At the DFT-r2SCAN level, chromium interstitial at the 90° Shockley partial in Si (Fd-3m, no. 227) (Burgers vector 1/6⟨112⟩, line along ⟨110⟩, glide plane (111), core structure: glide set, with the double-period reconstruction, one defect per 15.4 Å of line) shows a Cr nearest-neighbour distance at the dislocation core (q = +1) of 2.55 Å, a net atomic charge of Cr at the dislocation core from Löwdin population analysis, charge state +1 of 0.78 e, a Hirshfeld magnetic moment of Cr at the dislocation core in charge state +1 of 3.84 Bohr magnetons, a distance of the lowest-energy site from the dislocation core centre, charge state +1 of 1.7 Å and a Voronoi excess volume, before segregation, of its most favourable core site at charge +1 of 3.1 %.

At the DFT-PBEsol level, Cr on Mo's site at the 1/2⟨111⟩ screw dislocation in Mo (Im-3m) (Burgers vector 1/2⟨111⟩, line along ⟨111⟩, one defect per 8.1 Å of line) shows a d_NN(Cr) in the bulk of 2.68 Å and a Löwdin charge of Cr in the bulk of 0.32 e.

At the DFT-PBEsol level, Cr on W's site at the 1/2⟨111⟩ edge dislocation in W (Im-3m) (Burgers vector 1/2⟨111⟩, line along ⟨112⟩, glide plane (110), one defect per 7.7 Å of line) shows a d_NN(Cr) in the bulk of 2.7 Å and a Löwdin charge of Cr in the bulk of 0.35 e.

According to DFT-PBEsol, Cr_Rh at the 1/2⟨110⟩ edge dislocation in Rh (Fm-3m, no. 225) (b = 1/2⟨110⟩, line direction ⟨112⟩, slip plane (111), defect spacing of 9.3 Å along the line) has a shortest bond length of Cr at the dislocation core of 2.52 Å, a Löwdin Q(Cr), core site of 0.37 e, a distance of the lowest-energy site from the dislocation core centre of 3.9 Å and a ΔV/V (Voronoi) of its most favorable site in the clean core of -2.9 %.

According to DFT-r2SCAN, Cr_Al at the unstable stacking fault along the 1/6[11-2] slip path on (111) in Al (Fm-3m, no. 225) has a nearest-neighbour distance of Cr at the site closest to the fault plane of 2.738 Å, a Cr nearest-neighbour distance far from the fault plane of 2.78 Å and a ΔV_rel at a site remote from the fault plane of -3.3 Å3.